DFT results

formula & space group & case & functional & remark & result \\
\hline
surface-hydroxylated m-HfO$_{2}$(-111) (2.3 OH_t and 2.3 OH_br per nm²) & - & N atom (in C4H13HfN2; bonded to 2 C and Hf, and to Hf of the surface) of the adsorbed product of the step O-Hf(NMe2)3* → O-HfH(NMe2)2* + MeN=CH2 (earlier: Hf(NMe2)4 binds at O-H and loses NMe2 as HNMe2), adsorption density 0.76 nm⁻² & PBEsol ΔSCF on r²SCAN+rVV10 geometries & not checked against measurements; the product may have lower forms & N 1s core-level shift with respect to N bound to 2 C and Hf in gas-phase Hf(NMe2)4 0.12 eV \\
dried amorphous SiO2, with strained, exposed Si and 1.4 free OH per nm² & - & N atom (bonded to H and 2 C) of intact adsorbed pyrrole, coverage 0.69 per nm² & PBEsol ΔSCF on r²SCAN+rVV10 geometries & not checked against measurements; one small patch, and a learned potential made the glass; the surface is metastable, as it has a lower form & core-level N 1s binding-energy shift (relative to N bonded to H and 2 C in gaseous pyrrole) 0.95 eV \\
GaN & - & H–Si defect pair (H$_{\mathrm{i}}$–Si$_{\mathrm{Ga}}$), charge 0, atom: N with 1 Si at 1.93 Å and 3 Ga at 2.00 Å, 1.9 Å from the defect & HSE06 ΔSCF on r²SCAN geometries & such values missed their lab check & N 1s XPS chemical shift relative to the defect-free host 0.20 eV \\
bare a-InGaZnO$_{4}$ & - & N atom (bonded to 2 C and Zr) of intact adsorbed ZrCp(NMe2)3, adsorption density 0.86 nm⁻² & PBEsol ΔSCF on r²SCAN+rVV10 geometries & not checked against measurements; one small patch, and a learned potential made the glass; at best metastable, as a reacted form is lower & shift in N 1s binding energy from that of N bonded to 2 C and Zr in tris(dimethylamido)cyclopentadienylzirconium vapour 0.39 eV \\
clean β-Si$_{3}$N$_{4}$(0001) surface & - & N atom (in C3H8N; bonded to 2 C, and to Si of the surface) of the adsorbed product of the step Hf(NEtMe)4 → Hf(NEtMe)3* + NEtMe*, adsorption density 0.67 nm⁻² & r²SCAN ΔSCF on r²SCAN+rVV10 geometries & not checked against measurements; the surface is metastable, as it has a lower form; the product may have lower forms & binding-energy offset of the N 1s photoemission line from that of N bonded to one Hf and 2 C in Hf(NMeEt)4 gas 0.65 eV; nitrogen 1s chemical shift (initial-state part only) vs. N bonded to 2 C and Hf in gas-phase tetrakis(ethylmethylamino)hafnium 1.40 eV; final-state term ΔE$_{final}$ of the N 1s binding-energy shift from N with 2 C and one Hf as nearest neighbours in Hf(NEtMe)4 vapour -0.75 eV \\
clean Ru(0001) & - & N atom (bonded to 2 H and N, and to Ru of the surface; one of 2 alike) of intact adsorbed N2H4, adsorption density 0.99 nm⁻² & r²SCAN ΔSCF on r²SCAN+rVV10 geometries & not checked against measurements & N 1s binding energy shift with respect to N bound to 2 H and another N in gaseous N$_{2}$H$_{4}$ (adsorbate-free surface's work function added) 0.14 eV; initial-state component of the N 1s binding-energy shift with respect to N bonded to 2 H and another N in the free N$_{2}$H$_{4}$ molecule (vacuum-referenced by adding the adsorbate-free surface's work function) 3.90 eV; core-hole screening contribution to the N 1s XPS shift from N coordinated to 2 H and N in N$_{2}$H$_{4}$ vapor with the pre-adsorption surface work function added -3.76 eV \\
OH- and H-passivated Si(100)-2×1 (one of each per dimer, OH lining one side of the row and H the other) & - & N atom (in C12H33HfN4; bonded to H, 2 C and Hf) of reacted Hf(NEtMe)4 (turned into C12H33HfN4 (with H from the slab, on O)), adsorption density 0.42 nm⁻² & r²SCAN ΔSCF on r²SCAN+rVV10 geometries & not checked against measurements; other products may be lower & binding-energy offset of the N 1s photoemission line from that of N bonded to one Hf and 2 C in Hf(NMeEt)4 gas 1.63 eV; nitrogen 1s chemical shift (initial-state part only) vs. N bonded to 2 C and Hf in gas-phase tetrakis(ethylmethylamino)hafnium 2.06 eV; final-state term ΔE$_{final}$ of the N 1s binding-energy shift from N with 2 C and one Hf as nearest neighbours in Hf(NEtMe)4 vapour -0.43 eV \\
wurtzite AlN & P63mc & vacancy of N next to interstitial H, charge 0, atom: N with 4 Al at 1.86 to 1.90 Å, 2.3 Å from the defect & HSE06 ΔSCF on r²SCAN geometries & such values missed their lab check & N 1s XPS chemical shift relative to the defect-free host -0.25 eV \\
SiO$_{2}$/Si$_{3}$N$_{4}$ interface model 2 & - & N atom (bonded to 3 Si at 1.71 to 1.73 Å; 1.7 Å from the defect's centre; 6.2 Å into the amorphous Si3N4 from the interface) at a Si dangling bond (backed by three N) (charge -1; 5.4 Å into the amorphous Si3N4 from the interface) in a stack & r²SCAN ΔSCF on HSE06 geometries & atoms' shifts narrowly missed their lab check; one small model of the interface; the defect has rebonded away from its first site; not converged with the cell's size & defect-induced shift in the N 1s binding energy of the same atom -0.37 eV \\
Mo(110) surface with a 1/2 ML (2×1) oxygen overlayer in threefold sites & - & N atom (in C2H6N; bonded to 2 C, and to 2 Mo of the surface) of the adsorbed product of the step Ti(NMe2)4 → Ti(NMe2)3* + NMe2*, adsorption density 0.89 nm⁻² & RPBE ΔSCF on r²SCAN+rVV10 geometries & not checked against measurements; the product may have lower forms & N 1s binding energy shift with respect to N bound to 2 C and one Ti in gas-phase TDMAT (work function of the adsorbate-free surface added) 0.44 eV \\
monoclinic HfO2(010) between TiN(001) electrodes with 7.5 more O per nm² & - & N atom (bonded to 5 Ti at 1.89 to 2.33 Å and 1 Al at 2.28 Å; bonded to the added Al; 0.3 Å into the electrode from the electrode's outer plane) at Al on N's site (in the electrode's outer plane) in a stack & LAK ΔSCF on r²SCAN geometries & atoms' shifts narrowly missed their lab check; one small model of the interface; includes a wider rearrangement of the stack; atoms move off their sites & defect-induced shift in the N 1s binding energy of the same atom 1.06 eV \\